HISS gives a B interstitial defect (B$_{\mathrm{i}}$) in baddeleyite-type HfO$_{2}$ (net magnetization 1 μB (q = +2), 0 μB (q = +1), metastable geometry for q = +1) (remark: one charge is never the lowest (negative U); the host also self-traps holes; such values missed their lab check) a vertical emission energy for recombination of a valence band hole with the defect in charge state +1 of 2.68 eV and a Franck-Condon photoionization energy for hole release from charge +2 of 5.90 eV.